Calculated properties

When SnPbZn₂SeTe₃ (Pm) is calculated with r2SCAN, the m_e* is 0.25 m0.

When MgAuCu₂ (I4̄m2) is calculated with PBEsol, the E_f is -0.21 eV atom⁻¹.

When Ca2Mg2Se3S (Amm2) is calculated with HSE06 (remark: doubtful: the cell and its end members may not have kept one structure), the ΔE_mix vs. Cmcm CaMgS₂ and Cmcm CaMgSe₂ is 5.422 meV per atom.

We ran SevenNet-0 (machine-learned potential) on D022 MoNi₃ and found that its elastic stiffness c44 is 105.3 GPa, its Voigt-Reuss-Hill Poisson ratio ν_VRH is 0.377, its aggregate compressional wave velocity V_P is 5.663 km s⁻¹, its transverse elastic wave velocity in the polycrystal is 2.516 km s⁻¹ and its θ_D from the mean sound velocity is 370.4 K.

When MgHfZn4 (P6/mmm) is calculated with PET-OMAD-S (machine-learned potential), the lowest optical phonon frequency at Γ (imaginary shown as negative) is 97.64 cm^-1.

When Cu₃O (P3̄1m) (P = 12 GPa) is calculated with r2SCAN, the lowest optical phonon frequency at Γ (imaginary shown as negative) is 113.7 cm^-1.

We ran PBEsol on MgSnBi₂ (I4̄2d) and found that its cell volume per atom is 37.3 Å³ per atom.

When Sr₄In₆O₁₂Te (I4̄3m) is calculated with MACE-MPA-0 (machine-learned potential), the lowest optical phonon frequency at Γ (imaginary shown as negative) is 25.69 cm^-1.

We ran BEEF-vdW on Ir₄Tl₄AlB (C2/m) and found that its E_f is 0.09 eV atom⁻¹.

We ran r2SCAN on Sn₂Ge₃Se₂Te₂S (Cm) (remark: doubtful: the gap is so narrow that the bands may be inverted) and found that its m_e* is 0.15 m0.

We ran PBEsol on AgInI₄ (I4̄) (P = 3 GPa) and found that its cell volume per atom is 33.4 Å³ per atom.

We ran PBEsol on ScSeO (Cmce) and found that its cell volume per atom is 15.1 Å³ per atom.

When La₃AuGa₂ (P4/mmm) is calculated with r2SCAN, the direction-averaged Drude plasma frequency is 3.657 eV, the Drude plasma frequency for light polarized in the basal plane is 3.690 eV, the ω_p ∥ c is 3.591 eV, the direction-averaged resistivity scaling figure of merit (ρ_0λ) is 17.19 10⁻¹⁶ Ω m², the product of resistivity and electron mean free path in the ab plane is 18.12 10⁻¹⁶ Ω m² and the ρ_0 × λ (∥ c) is 15.59 10⁻¹⁶ Ω m².

When CdZn3Se3Te (Cm) (+1.5% uniaxial strain along [001]) is calculated with HSE06, the calculated energy band gap is 1.23 eV.

We ran r2SCAN on BaMgO₂ (P4/nmm) (remark: doubtful) and found that its hole conductivity effective mass (directional harmonic mean) is 1.541 m0.

We ran r2SCAN+SOC on TiV2TaC4 (R3m) and found that its near-Fermi-level density of states (DOS, window half-width ≈ 0.2 eV) is 0.420 states/eV per atom.